Simulation summary

crystalline Hf3MoN4 on a-HfO2 / r²SCAN (remark: a learned potential made the glass; this method failed its lab check) / effective work function (EWF): 3.380 eV
Pb3Sc on a-Al2O3 / r²SCAN (remark: a learned potential made the glass; this method failed a lab check: effective work function on HfO₂) / effective work function (EWF): 3.763 eV
largely disordered AlZn on amorphous Al2O3 with 2 O/nm² between them / r²SCAN (remark: a learned potential made the glass; this method failed its lab check) / effective work function (EWF): 3.797 eV
largely disordered RhTi on amorphous HfO2 / r²SCAN (remark: a learned potential made the glass; this method failed its lab check) / effective work function (EWF): 4.034 eV
crystalline Ir3Os on amorphous ZrO2 / r²SCAN (remark: a learned potential made the glass; this method failed its lab check) / effective work function (EWF): 4.963 eV
Ag3Nb on a-HfO2 / r²SCAN (remark: a learned potential made the glass; this method failed a lab check: effective work function on HfO₂) / effective work function (EWF): 3.945 eV
crystalline Zr3W on a-ZrO2 / r²SCAN (remark: a learned potential made the glass; this method failed its lab check) / effective work function (EWF): 3.603 eV
Ru3Ag on amorphous HfO2 / r²SCAN (remark: a learned potential made the glass; this method failed a lab check: effective work function on HfO₂) / effective work function (EWF): 4.317 eV
crystalline Lu on amorphous ZrO2 with 2 O/nm² between them / r²SCAN (remark: a learned potential made the glass; this method failed its lab check) / effective work function (EWF): 3.596 eV
Co3Nb on amorphous SiO2 / r²SCAN (remark: a learned potential made the glass) / effective work function (EWF): 4.123 eV / work function of the metal surface exposed by separating the interface: 4.158 eV / W_sep (unrelaxed): 1.255 J/m²
crystalline Re3Ni on a-ZrO2, interfacial oxygen 7 nm⁻² / r²SCAN (remark: a learned potential made the glass; this method failed its lab check) / effective work function (EWF): 5.191 eV
Mo3Zn on amorphous HfO2 / r²SCAN (remark: a learned potential made the glass; this method failed a lab check: effective work function on HfO₂) / effective work function (EWF): 3.927 eV
largely disordered Zr3Ni on a-Al2O3, interfacial oxygen 7 nm⁻² / r²SCAN (remark: a learned potential made the glass; this method failed its lab check) / effective work function (EWF): 3.299 eV
Hf3Mo on a-ZrO2 / r²SCAN (remark: a learned potential made the glass; this method failed a lab check: effective work function on HfO₂) / effective work function (EWF): 3.664 eV
Cd3Zr on a-SiO2 / r²SCAN (remark: a learned potential made the glass) / effective work function (EWF): 3.614 eV / work function of the metal surface exposed by separating the interface: 3.760 eV / W_sep (unrelaxed): 0.283 J/m²
crystalline CuRu on a-HfO2, interfacial oxygen 4.5 nm⁻² / r²SCAN (remark: a learned potential made the glass; this method failed its lab check) / effective work function (EWF): 5.303 eV
Al3Cd on a-SiO2 / r²SCAN (remark: a learned potential made the glass) / effective work function (EWF): 3.984 eV / work function of the metal surface exposed by separating the interface: 4.084 eV / W_sep (unrelaxed): 0.597 J/m²
Sn3V on amorphous ZrO2 / r²SCAN (remark: a learned potential made the glass; this method failed a lab check: effective work function on HfO₂) / effective work function (EWF): 4.242 eV
FeZr on a-HfO2 / r²SCAN (remark: a learned potential made the glass; this method failed a lab check: effective work function on HfO₂) / effective work function (EWF): 3.557 eV
largely disordered Zr3Zn on a-Al2O3, interfacial oxygen 7 nm⁻² / r²SCAN (remark: a learned potential made the glass; this method failed its lab check) / effective work function (EWF): 3.617 eV
Mo3V on a-HfO2 / r²SCAN (remark: a learned potential made the glass; this method failed a lab check: effective work function on HfO₂) / effective work function (EWF): 3.818 eV
In3Be on a-ZrO2 / r²SCAN (remark: a learned potential made the glass; this method failed a lab check: effective work function on HfO₂) / effective work function (EWF): 3.785 eV
OsW on a-ZrO2 / r²SCAN (remark: a learned potential made the glass; this method failed a lab check: effective work function on HfO₂) / effective work function (EWF): 4.258 eV
crystalline MoVN2 on a-HfO2, interfacial oxygen 4.5 nm⁻² / r²SCAN (remark: a learned potential made the glass; this method failed its lab check) / effective work function (EWF): 5.236 eV